Calculated properties

With r2SCAN, we obtain for near-interface O vacancy in Al2O3/Ge(001) (0.6 Å into the amorphous Al2O3 from interface 2, the lower (001) face of Ge against Al2O3, at a site bonded to 1 Al + 2 Ge, Fermi level at the VBM of Ge, against O2 molecules) (remark: one site in one model; includes a wider rearrangement of the stack; not converged with the cell's size; not checked against measurements) an E_f (q = -2) of 4.93 eV.
With HSE06 on r2SCAN geometries, we obtain for a Zn atom (bonded to 5 O; 3.20 Å from the defect) at interstitial H (charge -1; as a hydroxyl; nearest metals In at 2.5 Å, Zn at 2.5 Å, In at 2.6 Å, In at 2.7 Å and In at 3.0 Å) in a-InZnO (In:Zn = 2:1) (remark: such values missed their lab check; a learned potential made the glass; it may ionize in a larger cell; metals trap two of the electrons, and in HSE06 such forms are almost never as stable as charge +1) an electric quadrupole interaction constant C_Q(⁶⁷Zn) of -21.7 MHz.
Calculations on the point defect Hf_Ga in ordered Ga0.25Al0.75P (P-43m, no. 215) (an ordered alloy) with HSE06 (remark: spin-orbit coupling matters here, and is left out; less sure for a partly filled d or f shell; this method missed its lab check) yield a charge-state transition level (+/0) referenced to the VBM of 1.95 eV and a donor ionization energy (+/0) of 0.35 eV.
With HSE06, we obtain for the W_Hf-Si_Hf complex in monoclinic hafnium oxide (P21/c, no. 14) (net spin 2 μB at charge -2 and 1 μB at charge -3, in a metastable form at charge -2) (remark: the pair isn't bound at some charges) a generalized coordinate change ΔQ, charge states -2/-3 of 1.83 amu^½ Å and a max. atomic displacement, -2/-3 of 0.17 Å.
Calculations on the point defect Ce_Al in YAl3N4 (Cm, no. 8) (an ordered alloy, on the 2a site with 4 N neighbours at a mean 1.96 Å) with r2SCAN yield a nearest-neighbour Ce–N distance, charge state +1 of 2.20 Å, an off-center displacement of Ce (charge state +1) of 0.02 Å, a nearest-neighbour Ce–N distance, charge state 0 of 2.28 Å, an off-center displacement of Ce (charge state 0) of 0.01 Å, a nearest-neighbour Ce–N distance, charge state -1 of 2.30 Å and an off-center displacement of Ce (charge state -1) of 0.05 Å.
With r2SCAN+rVV10, we obtain for the band of the skeletal bend at CH bonded to two C and two Mo (2 modes per cell) at the reacting site after the step RuCp2 → Ru(C5H5)* + C5H5* on adsorbate-free Mo(110) (1.1 nm² cell) (remark: such values missed their lab check in r2SCAN+rVV10; the product may have lower forms) a lowest harmonic normal-mode frequency within the band of 566 cm-1 and a position of the band's highest-lying mode in the harmonic approximation of 573 cm-1.
With HSE06, we obtain for a regular As-As bond with added 2 F near the interface of Al2O3 on As-terminated In0.5Ga0.5As(001) (1.2 Å into the In0.5Ga0.5As from interface 2, the lower As-terminated (001) face of In0.5Ga0.5As against Al2O3) (remark: one site in one model; the passivant doesn't stay bonded at the defect) a total spin moment in charge state -1 of 1 μ_B and a highest Hirshfeld atomic spin density, on As, q = -1 of 0.74 μ_B.
Calculations on the O_i-Si_Y complex in cubic yttrium oxide (Ia-3, no. 206) (charge -1, C1 symmetry) with PBEsol at r2SCAN's lattice yield a ⟨d(Si–O)⟩ over 4 O neighbors of the defect Si of 1.659 Å and a shortest O–Si bond length at the defect of 1.639 Å.
With HSE06-D3(BJ)//r2SCAN+rVV10, we obtain for the reaction O-H* + SiH2Cl2 → O-SiH2Cl* + HCl (first ligand exchange) on hydroxylated α-Al2O3(0001) surface bearing 5.1 terminal OH and 5.1 bridging OH per nm² (1.37 nm² cell) a calculated electronic gap of the thin slab model with its surface states prior to the reaction step of 6.73 eV, an energy of the slab's highest occupied state with respect to vacuum prior to reaction of -8.36 eV, a lowest unoccupied eigenvalue of the slab prior to the step (E_vac = 0) of -1.63 eV, a calculated energy gap of the reacted thin slab including surface states once any gaseous product has left of 6.76 eV, an ε_HOMO of the product slab relative to the vacuum level after removal of any volatile product of -8.32 eV and a lowest unoccupied energy level of the product slab with respect to vacuum, without any gaseous by-product of -1.56 eV.
With optB88-vdW//rev-vdW-DF2, we obtain for the reaction Sc(MeCp)3* → Sc(MeCp)2* + (MeCp)* on Al/Sc-terminated Al3Sc(111) precovered with 6.9 H per nm² (2.03 nm² cell) (remark: the same calculation in rev-vdW-DF2 missed its lab check on clean surfaces' barriers; the barrier may be too high, as the path starts above the reactants' lowest state; the surface itself rearranges; the search may have missed a lower arrangement of the layer; any barrier to entering the layer is left out; no saddle was found on the path) an energy of the highest point on the proposed path relative to the gas-phase reactant of -0.89 eV.
With r2SCAN, we obtain for migration of P along a Σ3 [1-10](112) symmetric tilt grain boundary in fcc-Ir (remark: this method missed its lab check) a segregation energy, E_seg, with respect to the most stable bulk site in Ir (negative for attraction) of -1.37 eV.
Calculations on one impact of a neutral 5 eV F atom on dimerized Si(100) (2×1) with a single Br chemisorbed on every dimer atom (incident along the normal, aimed at a point 0.1 Å from the highest Si atom, on a line that passes 0.77 Å from Br 2.1 Å above the top and 0.10 Å from Si at the top, slab at 0 K, depths below the host's highest atom, negative above it) with r2SCAN molecular dynamics (remark: one trajectory, not a mean) yield a kinetic energy of the projectile at t = 51.2 fs of 3.33 eV, a kinetic energy of the projectile at t = 62 fs of 3.18 eV, a kinetic energy of the projectile at t = 73.6 fs of 2.76 eV, a kinetic energy of the projectile at t = 85.1 fs of 3.13 eV, a kinetic energy of the projectile at t = 107.8 fs of 2.95 eV and a kinetic energy of the projectile at t = 119.3 fs of 2.90 eV.
With r2SCAN, we obtain for a Zn atom (bonded to 4 O; 3.49 Å from the defect) at interstitial H (charge -1; as H on metal; nearest metals Zn at 1.6 Å, In at 1.9 Å, In at 2.3 Å, Zn at 3.0 Å and Zn at 3.5 Å) in amorphous In-Ga-Zn oxide (In:Ga:Zn = 3:1:1) (remark: not checked against measurements; a learned potential made the glass; usually not the lowest form at this charge; without the cell's charged background, about 0.2 eV higher per unit of positive charge; with the core hole its sign may differ) an initial-state Zn 1s core-level binding energy shift relative to the Zn average in the defect-free film of 0.11 eV and a change in the atom's initial-state Zn 1s binding energy on introducing the defect of 0.01 eV.
With RPBE//rev-vdW-DF2, we obtain for the reaction Al(Me-amd)Cl* → AlCl* + Me-amd* on Al-terminated Ni2Al3(10-11) (Me-amd: N,N'-dimethylacetamidinate) a forward barrier Ea,fwd, referenced to the adsorbed reactant of 0.54 eV.
Calculations on the reaction Ru(PhEt)(chd)* + O* → Ru(PhEt)* + cyclo[CH(O)CH2CH2CHCHCH]* on Ru(0001) precovered with 5.0 O per nm² (1.59 nm² cell, PhEt: ethylbenzene, chd: 1,3-cyclohexadiene) with harmonic transition-state theory on rev-vdW-DF2 (remark: this method missed its lab check on clean surfaces' barriers; the barrier may be too high, as the path starts above the reactants' lowest state; the path may rise further; only an estimate, as no saddle converged; may be too fast, as any rise to the separated fragments isn't counted) yield a log10 of the forward rate constant in s⁻¹ at 200 °C, per site at unit coverages of -12.7, a log10 of the forward rate constant in s⁻¹ at 300 °C, per site at unit coverages of -7.8 and a log10 of the forward rate constant in s⁻¹ at 400 °C, per site at unit coverages of -4.3.
With transition-state theory on HSE06-D3(BJ)//r2SCAN+rVV10 with a CCSD(T) cluster correction, we obtain for the reaction O-VCl3* + H2O → O-VCl2(OH)* + HCl (co-reactant's ligand exchange; following O-H* + VCl4 → O-VCl3* + HCl; the grafted V is bonded to one O and one OH of the surface) on α-cristobalite SiO2(101) with 4.9 single silanols per nm² (1.63 nm² cell) (remark: r2SCAN+rVV10 missed its lab check on barriers; the products lie above the transition state) a log10 of the surface reaction rate constant in s⁻¹, starting from the adsorbed state, at 400 °C of 6.8.
With rev-vdW-DF2 on r2SCAN+rVV10 geometries, we obtain for the reaction Hf-O + H2S → Hf-SH + H-O of one molecule with one Hf-O bond in non-crystalline HfSiO4 (mean over 3 typical bonds) (remark: the same calculation in r2SCAN+rVV10 missed its lab check on reaction energies; a learned potential made the glass; the search is unsure in glasses with a metal; many such bonds gave no path; at some sites the attacked bond doesn't fully break; at some sites it includes a lasting rearrangement of the glass) a ΔEr with respect to the isolated gas molecule and the empty glass host (exothermic if < 0) of 0.93 eV.
With RPBE + harmonic transition-state theory on rescaled rev-vdW-DF2 geometries and vibrations, we obtain for subsurface P migration toward the (111) surface of Pd (1.7 P atoms/nm², from its most stable site 2.15 to 4.3 Å deep to that up to 2.15 Å deep) (remark: not checked against measurements) a log10 of the rate coefficient in 1/s at 200 °C of -9.5, a log10 of the rate coefficient in 1/s at 300 °C of -5.6 and a log10 of the rate coefficient in 1/s at 400 °C of -2.9.
Calculations on an O atom (bonded to 2 Zr at 2.01 to 2.25 Å and 1 Hf at 2.08 Å; 2.4 Å from the defect's centre; 3.1 Å into the orthorhombic Hf0.5Zr0.5O2 from the interface) at an O vacancy (charge +2; 4.5 Å into the orthorhombic Hf0.5Zr0.5O2 from the interface) in a stack of interface model of orthorhombic Hf0.5Zr0.5O2(100) on a-SiO2 with PBEsol ΔSCF on HSE06 geometries (remark: atoms' shifts narrowly missed their lab check; one small model of the interface; the alloy is an ordered stand-in; includes a wider rearrangement of the stack) yield an O 1s core-level shift from the average line within undefected orthorhombic-phase Hf0.5Zr0.5O2 of 0.09 eV, an initial-state contribution to the O 1s core-level shift, referenced to the mean line in defect-free orthorhombic Hf0.5Zr0.5O2 of 0.15 eV and an O 1s core-level shift due to final-state effects, taking as reference the mean line inside the defect-free orthorhombic Hf0.5Zr0.5O2 film of -0.06 eV.
With rev-vdW-DF2//r2SCAN+rVV10, we obtain for the reaction Ga(C2H5)2* → GaC2H5* + H* + C2H4(g) (β-hydride elimination; the group's β H atom goes to a surface Ga atom that is three or more bonds from its site) at two bonded surface atoms (Ga-H and Sb-Ga(C2H5)2) on otherwise clean GaSb(110) (1.58 nm² cell) (remark: not checked against measurements) a reaction barrier of 1.29 eV, an Eb,rev referenced to the adsorbed products of 0.49 eV and an overall kinetic barrier for reaction and desorption (largest cumulative climb between any state and a later one) of 1.30 eV.
With r2SCAN, we obtain for Co on Mg's site in MgO (Fm-3m) (net spin 2 μB at charge +1 and 3 μB at charge 0, in a metastable form at charge +1) (remark: a lower electronic state was found) a generalized coordinate change ΔQ, charge states +1/0 of 1.43 amu^½ Å and a max. atomic displacement, +1/0 of 0.15 Å.
With LAK on r2SCAN geometries, we obtain for an H atom (neighbours Zn at 1.64 Å (which has 3 O), Zn at 1.80 Å (3 O); nearest O at 2.85 and 2.92 Å) at an O vacancy holding one H (charge 0; as H on metal; the missing O was bonded to 1 In and 3 Zn; nearest metals Zn at 1.8 Å, Zn at 2.3 Å, Zn at 2.3 Å, In at 3.1 Å and Zn at 3.6 Å) in amorphous In-Ga-Zn oxide (In:Ga:Zn = 2:1:2) (remark: a learned potential made the glass; this form is never the stable one in HSE06) a s-orbital spin population in the atom's PAW sphere of 0.019 electrons.
With PBEsol on HSE06 geometries, we obtain for the H_i-Si_La complex in hexagonal lanthanum oxide (charge +1, spin 1/2, about C1 symmetry, nucleus: La with 7 O at 2.33 to 2.80 Å and 1 H at 2.79 Å, with the most spin) (remark: this charge is never the stable one; probably depends on the cell's size) a local spin population from Voronoi analysis of 0.137 electrons.
With PBE0-D3(BJ)/SMD//B3LYP-D4, we obtain for the aqueous cleavage of the Si-Ge bond of Si(GeH3)(OH)2-GeH3 (a cluster model of SiGe) by OH⁻ (2 further explicit waters, etchant at 1 mol/L, associative path) (remark: this method missed its lab check) a ΔGRC relative to isolated reactants (T = 25 °C) of -26.8 kJ/mol, a Gibbs energy of activation Δ‡G for TS1 measured from the isolated reactants (formation of the Si-O bond, 25 °C) of 31.7 kJ/mol, a Gibbs free energy of the first intermediate (adduct) relative to the separated reactants at 25 °C of -5.9 kJ/mol, a relative Gibbs energy ΔG of INT2 (bond cleaved, incoming group bound to the central atom, 25 °C, separated reactants as zero) of -42.2 kJ/mol, a ΔG(TS3, H transfer) vs. separated reactants at 25 °C of -35.7 kJ/mol and a Gibbs energy ΔG of the post-reactive complex relative to the reactants at infinite separation (25 °C) of -104.1 kJ/mol.
With r2SCAN, we obtain for Zr substitutional for Cu at the θ-CuAl2 (211) twin boundary (substituting on the most compressed Cu site, one solute atom per 0.74 nm²) (remark: not checked against measurements; a lower, rearranged form isn't counted; the solute relaxes over 1 Å off that site) a segregation energy relative to a substitutional site in bulk CuAl2 (negative = favorable segregation) of -1.16 eV.
With r2SCAN, we obtain for an O atom (bonded to 1 Ga and 2 Zn; 3.22 Å from the defect) at interstitial H (charge -1; as a hydroxyl; nearest metals Ga at 2.4 Å, Ga at 2.5 Å, Zn at 2.8 Å, Ga at 2.8 Å and Zn at 3.3 Å) in amorphous Ga-Zn oxide (Ga:Zn = 1:2) (remark: not checked against measurements; a learned potential made the glass; it may ionize in a larger cell; metals trap two of the electrons, and in HSE06 such forms are almost never as stable as charge +1; includes a lasting rearrangement of the glass; without the cell's charged background, about 0.2 eV higher per unit of positive charge; with the core hole its sign may differ) an initial-state O 1s core-level binding energy shift relative to the O average in the defect-free film of -0.05 eV and a change in the atom's initial-state O 1s binding energy on introducing the defect of -0.31 eV.
With r2SCAN, we obtain for an O atom (bonded to 3 In and 1 Zn; 3.66 Å from the defect) at an O vacancy holding one H (charge -1; as H on metal; the missing O was bonded to 2 In, 1 Ga and 1 Zn; nearest metals In at 1.8 Å, In at 2.2 Å, Ga at 2.4 Å, Zn at 2.8 Å and Zn at 3.4 Å) in amorphous In-Ga-Zn oxide (In:Ga:Zn = 2:1:3) (remark: such values missed their lab check; a learned potential made the glass; it may ionize in a larger cell; metals trap two of the electrons, and in HSE06 such forms are almost never as stable as charge +1; includes a lasting rearrangement of the glass) a nuclear quadrupole coupling constant C_Q of ¹⁷O of 2.56 MHz and an EFG asymmetry parameter η of 0.73.
Calculations on the reaction Sn* + 4 F* + 3 HBr(g) → Sn vacancy + SnFBr3(g) + 3 HF(g) at a top Sn atom (originally bonded to 5 O and 1 F) on fluorinated (110)-oriented rutile SnO2 with a surface fluorine concentration of 9.3 atoms nm⁻² (1.29 nm² cell) with ωB97M-V//r2SCAN+rVV10 (remark: r2SCAN+rVV10 missed its lab check on which materials etch; sensitive to the slab's thickness) yield an overall reaction energy per atom removed of 4.25 eV.
Calculations on the reaction Ge-S + HCl → Ge-Cl + H-S of one molecule with one Ge-S bond in non-crystalline GeS2 (at one 2.22 Å bond picked as typical, with the attacked Ge bonded to 4 S, and the leaving S to 2 Ge at an angle of 106° to the bond) with r2SCAN+rVV10 (remark: this method missed its lab check on reaction energies; a learned potential made the glass) yield a G(products) − G(reactants) at 25 °C with each gas at 1 bar of 0.63 eV, a G(products) − G(reactants) at 400 °C with each gas at 1 bar of 1.17 eV and a G(products) − G(reactants) at 900 °C with each gas at 1 bar of 1.86 eV.
With r2SCAN+rVV10, we obtain for the reaction Zr(N2H4)2* + 4 F* → ZrF4(N2H4)2(g) at the added Zr atom (originally bonded to 6 F) on (100) surface of β-ZrF4 with one ZrF4 unit added (1.54 nm² cell) (remark: not checked against measurements; a state may be metastable) an E_des(etch product) of 3.55 eV.
With r2SCAN, we obtain for a Ga atom (bonded to 5 O at 1.87 to 2.04 Å) in amorphous 1:4:1 indium-gallium-zinc oxide (defect-free, quenched sample 5) (remark: such values missed their lab check; a learned potential made the glass) a C_Q(⁷¹Ga) of 4.6 MHz and an EFG asymmetry parameter η of 0.29.
With harmonic transition-state theory on optB88-vdW//rev-vdW-DF2, we obtain for the step HCHO* → HCO* + H* on hfac-precovered Rh(111) (1.3 hfac/nm²) (1.57 nm² cell, hfac: hexafluoroacetylacetonate) (remark: the same calculation in rev-vdW-DF2 missed its lab check on clean surfaces' barriers) a decadic logarithm of the forward rate coefficient in s⁻¹ at 200 °C of 12.1, a decadic logarithm of the forward rate coefficient in s⁻¹ at 300 °C of 12.3, a decadic logarithm of the forward rate coefficient in s⁻¹ at 400 °C of 12.5 and a log₁₀(k_−1/s⁻¹), reverse step, per site with θ = 1 for each reacting adsorbate, T = 300 °C of 7.6.